Calculated properties

Calculations on the (110) surface of CoNi4 (I4/m) (7.8 Å film) with EAM (force field) yield a surface energy per unit area of 2.71 J/m².
Calculations on the Sr2ZnGeN (010) surface (P21/m, #11) (9.4 Å film) with r2SCAN+D3(BJ)-ATM yield a surface energy per unit area of 1.07 J/m².
With LDA, we obtain for the (11-20) surface of CuH (P63mc) (5.7 Å film) a valence band maximum below the vacuum level of 4.57 eV.
Calculations on the NiCu2Sn4 (001) surface (C2/m, #12) (5.1 Å film) with r2SCAN+rVV10 (remark: doubtful) yield an electron work function of 4.42 eV.
Calculations on O-site P (PO) (next to 1 Al) in Ca3Al2O6 (I4/mmm, #139) (1 in 30) with HSE06 yield a M_tot per cell of 1 μ_B and a highest spin magnetic moment among all atomic sites of 0.419 μ_B.
With LDA, we obtain for the ordered InGaS2.5Se0.5 (100) surface (C2, #5) (9.3 Å film) (remark: doubtful: it includes the strain energy of another functional's geometry) a surface energy per unit area of 0.23 J/m².
With HSE12s, we obtain for the (110) surface of ZrNiCuAl (F-43m) (6.5 Å film) a calculated energy band gap of 0.00 eV.
With N12, we obtain for a neutral Zn-on-Au antisite defect (ZnAu) in Au2Cu3Zn3 (Pmmm, #47) (32-atom cell, from the pure elements) (remark: doubtful: it includes the strain energy of another functional's geometry) an E_f of 0.31 eV.
Calculations on Co-site Ru (RuCo) (site 1 of 2) in Mn2IrCo2PtAl2 (P-4m2, #115) (1 in 8) with PBEsol+DMFT yield a maximum PM-phase persistent d-shell moment of 3.591 μ_B and a largest unscreened (instantaneous) d-shell local moment of 3.748 μ_B.
With r2SCAN, we obtain for a neutral Au vacancy (6-fold site) in YAu5 (F-43m) (24-atom cell) a density of states within about 0.4 eV of the Fermi energy of 0.425 states/eV per atom.
Calculations on ordered Zn0.5Cd0.5SnO3 (R32, #155) with PBEsol yield a formation energy of -1.52 eV per atom.
Calculations on the neutral N interstitial (N_i) in V6FeIr (Pm-3, #200) (32-atom cell) with HSE06 yield a density of states within about 0.4 eV of the Fermi energy of 0.476 states/eV per atom.
With r2SCAN, we obtain for the Rh3In4 (0001) surface (R-3m, #166) (21.7 Å film) an electron work function of 4.39 eV.
With PBEsol, we obtain for Sr-site Ca (CaSr) in Ba3SrPt (R-3m, #166) (1 in 7) a density of states within about 0.4 eV of the Fermi energy of 0.778 states/eV per atom.
Calculations on Mn5Cr3Co4Ge4 (P-43m, #215) with MS-PBEl (remark: doubtful: it includes the strain energy of another functional's geometry) yield a ΔH_mix relative to Cr2CoGe (F-43m) and Mn2CoGe (F-43m) of -72.11 meV per atom.
With TASK, we obtain for Cs3Bi3S3TeSe2 (Cm, #8) a CBM effective mass of 0.27 mₑ.
With HSE06, we obtain for a neutral Cu vacancy defect (VCu) (next to 5 Al and 3 Ni) in Pt2NiCu2Al7 (Cm, #8) (36-atom cell) a density of states within about 0.4 eV of the Fermi energy of 0.352 states/eV per atom.
Calculations on a (100)-cut slab of Ba2Ag (about 12 Å thick, with Zn for the outermost Ag) with r2SCAN yield a density of states within about 0.2 eV of the Fermi energy of 1.107 states/eV per atom.
Calculations on Ag-site Mg (MgAg) (site 3 of 3) in ZrAg5 (P4/mmm, #123) (1 in 20) with MACE-MPA-0 (machine-learned potential) yield a substitution energy of -0.28 eV.
With LDA, we obtain for pyrite-type SiN2 (remark: doubtful: it includes the strain energy of another functional's geometry) a formation energy of -0.98 eV per atom.
Calculations on SrMg4La (F-43m, #216) with WC yield a density of states within about 0.4 eV of the Fermi energy of 0.863 states/eV per atom.
With WC, we obtain for a neutral In-on-Pd antisite defect (InPd) (site 1 of 4) in Pd9CuIn2 (P4/mmm, #123) (24-atom cell, from the pure elements) (remark: doubtful: it includes the strain energy of another functional's geometry) an E_f of -1.56 eV.
With r2SCAN, we obtain for Sn substituting for Cu in chalcopyrite CuGaS2 (I-42d) (1 in 8) a substitution energy of 3.19 eV.
Calculations on Si-site Cl (ClSi) (site 1 of 2) in FeSi2 (Cmce, #64) (1 in 16) with PBEsol+DMFT yield a maximum PM-phase persistent d-shell moment of 0.191 μ_B and a largest unscreened (instantaneous) d-shell local moment of 1.631 μ_B.
With HSEsol, we obtain for Nb2WSi3Ge3 (C2, #5) a polycrystalline transverse sound velocity of 4.274 km s⁻¹ and a θ_D from the mean sound velocity of 575.0 K.
With PBEsol, we obtain for CaLa2O2 (I4/mmm, #139) (remark: without LO-TO splitting) an ω_max(Γ) of 393 1/cm.
Calculations on the ordered In0.5Ga0.5P0.75As0.25 (010) surface (Cm, #8) (10.1 Å film) with SCAN+rVV10 (remark: doubtful: it includes the strain energy of another functional's geometry) yield a surface energy per unit area of 0.72 J/m².
Calculations on a neutral Nb vacancy defect (VNb) in Nb2Pd9Zn (P4/mmm, #123) (24-atom cell) with r2SCAN yield an average displacement of first-nearest-neighbor atoms away from the defect site of -0.005 Å and a max. displacement of host atoms of 0.152 Å.
Calculations on the Ti8Ta6Al (0001) surface (R-3, #148) (11.2 Å film) with PBEsol yield a density of states within about 0.2 eV of the Fermi energy of 1.435 states/eV per atom.
With LDA, we obtain for the (0001) surface of Cu3In2 (P-3m1) (21.5 Å film) an electron work function of 4.29 eV.
Calculations on a (311)-cut slab of AuAl2 (about 13 Å thick, with Sn for the outermost Al) with r2SCAN yield an electron work function of 4.73 eV.
With MACE-MPA-0+D3(BJ) (machine-learned potential), we obtain for a neutral Ga vacancy (site 5 of 6) in Ga6TeSe5 (P3m1) (36-atom cell, from the pure elements) an E_f of 2.16 eV.